H/Ge(111) at a coverage of one H on every top-layer Ge atom, etch step (*Ge)GeF3 → *GeF + GeF2(g) (GeF2 leaving; once the site has reacted with 2 HF), 1.25 nm² surface cell / HSE06-D3(BJ)//r2SCAN+rVV10 with a ωB97M-V cluster correction (remark: r2SCAN+rVV10 missed its lab check on barriers) / activation barrier: 1.13 eV / overall barrier (largest rise from any state to a later one, desorption included): 1.13 eV
bare RuAl (110) substrate, surface Ru atom (bonded to 6 Al and 4 Ru, and to 2 C of the adsorbate; 0.1 Å above the adsorbate-free surface's top heavy atom; one of 2 alike) beside intact adsorbed Pt(MeCp)Me3, surface coverage 1.00 nm⁻² / PBEsol ΔSCF on r2SCAN+rVV10 geometries (remark: its lab check passed, but had no case like this; partly dissociated, with a bond stretched by over 18%; at best metastable, as a reacted form is lower) / core-level Ru 3d5/2 binding-energy shift (relative to the substrate's own line): 0.18 eV